- LaAg2Al2 in Cmme, Pt substituting for Ag (4-fold site), 1 in 12: PBEsol density of states within about 0.4 eV of the Fermi level 0.614 states/eV per atom
- Nb$_3$W$_4$ intermetallic in R$\bar{3}$m: mTASK density of states within about 0.4 eV of the Fermi level 0.524 states/eV per atom
- W$_2$MoPd intermetallic in P4/nmm: r2SCAN (remark: doubtful: the average over energy may be far from the value at the Fermi level itself, and can even change the other way) density of states within about 0.4 eV of the Fermi level 0.714 states/eV per atom
- Ta2NbSb in P42/mmc: r2SCAN+rVV10+SOC density of states within about 0.4 eV of the Fermi level 0.503 states/eV per atom